| Crystal | System | Functional | Remark | Ground-state IAO charge of Si [e] |
|---|---|---|---|---|
| film of Hf0.5Zr0.5O2 on SiO2-covered Si(001) | Si atom (bonded to 4 O at 1.61 to 1.64 Å; 4.3 Å from the defect's centre; 2.5 Å into the amorphous SiO2 from the Si/SiO2 interface at the channel's lower face) at interstitial H (charge -1; 1.8 Å into the amorphous SiO2 from the SiO2/Hf0.5Zr0.5O2 interface nearest the channel's lower face) in a stack | HSE06 | one small model of the interface | 1.77 |
| Si3N4 on Si(001) | Si atom (bonded to 3 N at 1.72 to 1.79 Å; 2.1 Å from the defect's centre; 3.2 Å into the amorphous Si3N4 from the other interface) at an N vacancy (charge 0; spin moment 1 μB; 4.3 Å into the amorphous Si3N4 from the interface) in a stack | HSE06 | one small model of the interface | 1.06 |
| SiO2 on 4H-SiC(1-100) | Si atom (bonded to 3 O at 1.66 to 1.71 Å and 1 Si at 2.48 Å; 1.3 Å from the defect's centre; 5.4 Å into the amorphous SiO2 from the interface) at an O vacancy (charge 0; 5.4 Å into the amorphous SiO2 from the interface) in a stack | HSE06 | one small model of the interface | 1.42 |
| HfO2 (monoclinic, (001) orientation) on SiO2 (amorphous) | Si atom (bonded to 3 O at 1.62 to 1.65 Å and 1 Si at 2.32 Å; 1.3 Å from the defect's centre; 5.2 Å into the amorphous SiO2 from the interface) at an O vacancy (charge 0; 6.2 Å into the amorphous SiO2 from the interface) in a stack | HSE06 | one small model of the interface | 1.41 |
| SiO2 on Si(001) | Si atom (bonded to 3 O at 1.64 to 1.65 Å and 1 Si at 2.36 Å; 1.3 Å from the defect's centre; 1.0 Å into the amorphous SiO2 from the interface) at a regular Si-Si bond with added F (charge -1; 0.3 Å into the amorphous SiO2 from the interface) in a stack | HSE06 | one small model of the interface; the passivant doesn't stay bonded at the defect | 1.44 |